DFT results

Cu6HfFeSb4 [I4mm] by PBE -> density of states within about 0.4 eV of the Fermi energy 0.484 states/eV per atom, spin polarisation near the Fermi level -25.15 %, highest spin moment of any atom 2.697 Bohr magnetons, E_mix (ref. Cu3FeSb2 and Cu3HfSb2, both P4mm) 21.17 meV per atom
ordered Al0.75In0.25 [R-3m], substitutional Ga impurity at the In site, (111)-oriented, in-plane biaxial strain of -1.5%, 1 of 9 sites doped by r2SCAN+rVV10 -> density of states within about 0.4 eV of the Fermi energy 0.383 states/eV per atom